Calculated properties

At the PBEsol on r²SCAN geometries level, the recoil ejection of Cl from the surface of Si0.5Ge0.5(100)-(2×1) with one H on each dimer atom, then H replaced by Cl at 3.3 per nm² (momentum imparted along the outward normal to the topmost atom, Cl, held to the surface by 1 Cl-Si bond, 1.22 nm² surface cell at 0 K) (remark: not checked against measurements) shows a frozen-geometry removal energy E_rem of neutral Cl of 4.42 eV.

According to DFT-r2SCAN, the recoil ejection of N from the surface of initially bare Mo(110), then modified (added N: 14.3 per nm²) (kick along the outward normal to the N atom, which has 2 N-Mo bonds to the surface and is outermost, 0.84 nm² cell at 0 K) (remark: this method missed its lab check on differences between elements' cohesive energies) has a frozen-geometry removal energy E_rem of neutral N of 6.84 eV.

According to PBEsol on r²SCAN geometries, the recoil ejection of H from the surface of initially bare monoclinic HfO2(-111), then modified (added HBr: 0.8 per nm²) (kick along the outward normal to the H atom, which has 1 H-O bond to the surface and lies 0.39 Å below the highest atom, 1.31 nm² cell at 0 K) (remark: not checked against measurements) has a frozen-geometry removal energy E_rem of neutral H of 5.29 eV.

According to HSE06 on r²SCAN geometries, the recoil ejection of SiF2 from the surface of initially bare α-quartz SiO2(0001), closed by siloxane bridges, then modified (added HF: 4.9 per nm²) (kick along the outward normal to the group SiF2 as a whole, which has 2 Si-O bonds to the surface and whose Si lies 1.34 Å below the highest atom, 1.44 nm² cell at 0 K) (remark: not checked against measurements) has an energy cost of removing a neutral SiF2 group with both fragment and surface held rigid of 10.22 eV.